First-principles data

## In₂OY₆ [Fm3̄m, no. 225]
r2SCAN results
mean Bader basin volume (Y): 20.6 Å³
mean Bader basin volume (In): 43.9 Å³
mean Bader basin volume (O): 13.4 Å³

## CsAg3ZrSe4 [P-43m]
r2SCAN+rVV10 results
mean Bader basin volume (Cs): 40.5 Å³
mean Bader basin volume (Ag): 27.5 Å³
mean Bader basin volume (Zr): 14.9 Å³
mean Bader basin volume (Se): 36.8 Å³

## La3AlCrS7 [P63]
r2SCAN results
mean Bader basin volume (La): 20.9 Å³
mean Bader basin volume (Al): 4.9 Å³
mean Bader basin volume (Cr): 10.7 Å³
mean Bader basin volume (S): 28.0 Å³

## O₁₂Sr₄Ti₃V [I4/mmm, no. 139]
r2SCAN+U results
mean Bader basin volume (Sr): 15.4 Å³
mean Bader basin volume (Ti): 6.6 Å³
mean Bader basin volume (V): 6.7 Å³
mean Bader basin volume (O): 12.4 Å³

## Pb4GaSb3O13 [R3m]
r2SCAN results
mean Bader basin volume (Pb): 20.9 Å³
mean Bader basin volume (Ga): 7.3 Å³
mean Bader basin volume (Sb): 8.9 Å³
mean Bader basin volume (O): 13.1 Å³

## Cl₄In₃K [P2/c, no. 13]
r2SCAN+rVV10 results
mean Bader basin volume (K): 20.7 Å³
mean Bader basin volume (In): 29.5 Å³
mean Bader basin volume (Cl): 31.3 Å³

## β-Mg₂₄Y₅
r2SCAN results
mean Bader basin volume (Y): 22.6 Å³
mean Bader basin volume (Mg): 21.7 Å³

## I₈RbTaTl₂ [P2/m, no. 10]
r2SCAN+rVV10 results
mean Bader basin volume (Rb): 31.1 Å³
mean Bader basin volume (Tl): 32.6 Å³
mean Bader basin volume (Ta): 14.5 Å³
mean Bader basin volume (I): 49.2 Å³